Simulation summary

We ran r2SCAN+rVV10 on Ag<sub>2</sub>CuCdBr<sub>6</sub> in P1 and found that its volume is 25.8 Å³ per atom.

We ran DFT (r2SCAN) on La<sub>2</sub>CoGa<sub>4</sub>Sn<sub>2</sub> in I4/mmm and found that its electrons per atom (filled shells, La 5d) is 2.4, its band centre from the Fermi level (filled shells, La 5d) is -2.79 eV, its electrons per atom (filled shells, La 4f) is 0.2, its band centre from the Fermi level (filled shells, La 4f) is -1.51 eV, its electrons per atom (filled shells, Co 3d) is 7.9 and its band centre from the Fermi level (filled shells, Co 3d) is -1.92 eV.

When ScRuGa<sub>2</sub> in P2<sub>1</sub>/m is calculated with DFT (r2SCAN), the electrons per atom (filled shells, Ga 4p) is 2.3 and the band centre from the Fermi level (filled shells, Ga 4p) is -3.28 eV.

We ran DFT (r2SCAN) on LaHfZn<sub>17</sub> in R3m and found that its plasma frequency is 3.89 eV, its rms Fermi velocity is 7.03 ×10⁵ m/s, its resistivity times mean free path is 23.8 ×10⁻¹⁶ Ω m², its lowest plasma frequency is 3.80 eV, its highest plasma frequency is 4.05 eV and its resistivity times mean free path along best axis is 23.1 ×10⁻¹⁶ Ω m².

When RbDyGeBr<sub>6</sub> in P312 is calculated with r2SCAN+rVV10 shifted to the HSE06 gap, the refractive index at long wavelengths is 1.92, the electronic permittivity is 3.67, the refractive index at 589 nm is 1.99, the birefringence at long wavelengths is 0.043, the birefringence at 589 nm is 0.058 and the Abbe number is 18.

When La<sub>2</sub>Rh<sub>2</sub>Al in C2/c is calculated with DFT (r2SCAN), the resistivity times mean free path along worst axis is 43.5 ×10⁻¹⁶ Ω m².

We ran hybrid DFT (HSE06) on K<sub>2</sub>AgF<sub>5</sub> in C2/c and found that its computed least direct gap is 2.32 eV.

We ran DFT (r2SCAN) on K<sub>2</sub>ReF<sub>6</sub> in P4<sub>2</sub>/mnm and found that its magnetisation is 0.21 T.